Computed values

Formula & System & Method & Remark & ⁶⁷Zn quadrupolar coupling constant C_Q [MHz] & EFG asymmetry parameter η \\
\hline
amorphous InGaZnO4 of low density (5.53 g/cm³) & Zn atom (bonded to 4 O at 1.92 to 2.22 Å), defect-free, quenched sample 2 & DFT-r2SCAN & such values missed their lab check; a learned potential made the glass & -26.2 & 0.81 \\